Simulation summary

Q: What does r2SCAN meta-GGA give for a (1 1 0) slab of ScPdAg in I4mm, No. 107 (thickness t = 9.7 Å)?
A: The surface energy is 1.20 J/m2.

Q: What does HSE06 hybrid DFT give for a (1 0 0) slab of Pd<sub>3</sub>Au in I4/mmm, No. 139 (thickness t = 5.9 Å) (remark: doubtful: it includes the strain energy of another functional's geometry)?
A: The surface energy is 1.40 J/m2.

Q: What does PBEsol+D4 give for a (1 0 0) slab of UBiTe in P4/nmm, No. 129 (thickness t = 6.5 Å) (remark: doubtful: it includes the strain energy of another functional's geometry)?
A: The surface energy is 1.13 J/m2.

Task: estimate the SevenNet-0 (machine-learned potential) result for a (11-20) slab of TaCrB<sub>4</sub> in P6/mmm, No. 191 (thickness t = 4.6 Å).
Answer: surface energy 2.06 J/m2